Calculated properties

* rutile (TiO₂), +1.5% biaxial strain in the (001) plane: PBEsol (remark: doubtful) orientationally averaged effective hole mass (harmonic average) 6.933 m₀; vs experimental value: unstrained TiO2 (anatase, I41/amd): hole mass 0.8 m_e (298 K)
* AsBN₂ in No. 160: r2SCAN+rVV10 orientationally averaged effective hole mass (harmonic average) 1.394 m₀